Formula  Symmetry  Method  θ_D from elastic constants [K]
BaSrZn  F-43m  GGA-PBEsol  121.2
LuScAl2O6  R3  MACE-MPA-0 (machine-learned potential)  605.2
Ti2ZnGe3  Amm2  GGA-PBEsol  452.4
Ga3AlPSb3  Pmm2  GGA-PBEsol  288.8
V4Ir6AlIn  I4/mmm  PET-OMat-S (machine-learned potential)  363.4
Na2AcYS4  P2/m  GGA-PBEsol  283.1
Fe2SiGe  P4/mmm  vdW-DF3-opt1  487.1
AgLu2AsSe2  I-4m2  optB88-vdW  85.32
Al5AsSb4  Imm2  PET-OMAD-S+D3(BJ) (machine-learned potential)  289.0
Mg2GaSn  I4/mmm  GGA-PBEsol  212.0
SrCuBiTe3  P21/m  GGA-PBEsol  173.3
FrLi3S2  P-3m1  GGA-PBEsol  130.4
CaH2  Fm-3m  GGA-PBEsol  597.3
CsGeF3  P21/m  SevenNet-l3i5+D3(BJ) (machine-learned potential)  156.5
AgHg2I5  P1  GGA-PBEsol  75.80
NaLiCdO2  C2/m  HSEsol  342.6
Sc2RuNi  Fm-3m  GGA-PBEsol  400.8
ScTaO4  I-4m2  GGA-PBEsol  427.8
Sr4P2ClBr  P2/m  GAM  239.6
CaIn4Sb2  C2/m  PET-MAD-S 1.6 (machine-learned potential)  151.9
Cs2AuCuSe2  C2/m  GGA-PBEsol  108.6
Na2BaSrP2  P-4m2  HISS  244.2
Pd2GeSi  Pmc21  GGA-PBEsol  363.5
MgPt2Cd  I4/mmm  GGA-PBEsol  284.3
RhAl3  Cmcm  PET-OMat-S (machine-learned potential)  448.1
Na2TlBiBr6  R3  GGA-PBEsol  107.5
HgZn4Se4Te  Imm2  GGA-PBEsol  225.0
YVO4  P4/nbm  PET-OMAD-S (machine-learned potential)  480.8
HgMg4STe4  R3m  GGA-PBEsol  178.7
In3PAs2  Pmm2  PET-OMat-S+D3(BJ) (machine-learned potential)  248.8
CoNiAl5  Cm  GGA-PBEsol  418.4
MgLaNO  Pmc21  GGA-PBEsol  308.1